When lone sodium atom on a free-standing one-layer 1H-MoTe<sub>2</sub> membrane with one vacant Te column (two Te atoms missing) (where it lands) is calculated with r²SCAN+rVV10 (remark: this method missed its lab check), the magnitude of z relative to the sheet midplane is 2.87 angstrom.